Ag2 Cl6 Hf1, Zn-on-Ag substitution (ZnAg) in a sheet, 1 in 8
functional: DFT-HSE06
ionization energy: 4.37 eV

TiSiO4 (space group P21/c), (010) surface, 8.8 Å film
functional: LAK
ionization energy: 8.18 eV

Ce1 Cs1 S2 (space group No. 166), (11-20) surface, 4.2 Å film
functional: DFT-r2SCAN
ionization energy: 2.88 eV

Nb1 O4 V1 (space group No. 88), (001) surface, 5.1 Å film
functional: DFT-r2SCAN
ionization energy: 4.91 eV

rubidium tetrabromoaurate (space group No. 14), (001) surface, 13.1 Å film
functional: DFT-r2SCAN
ionization energy: 6.97 eV

germania (space group No. 33), (010) surface, 10.8 Å film
functional: HSEsol
ionization energy: 9.19 eV

Au1 La1 S1 Te1 (space group No. 166), 2D sheet, 1 layer
functional: vdW-DF
ionization energy: 5.03 eV

Ca1 Mg1 P2 Se6 (space group No. 146), 2D sheet, 1 layer
functional: HSE06+D3
ionization energy: 6.87 eV

barium trisulfide (space group No. 41), (010) surface, 8.6 Å film
functional: DFT-HSE06
ionization energy: 5.42 eV

barium bismuth oxyborate (space group No. 12), (001) surface, 12.8 Å film
functional: DFT-HSE06
ionization energy: 5.92 eV

ordered Ga0.6Al0.4As (space group No. 119), (100) surface, 8.0 Å film
functional: DFT-PBEsol
ionization energy: 5.12 eV

Cd2 Cu1 Ga1 S4 (space group No. 8), (010) surface, 9.7 Å film
functional: EV93
ionization energy: 4.50 eV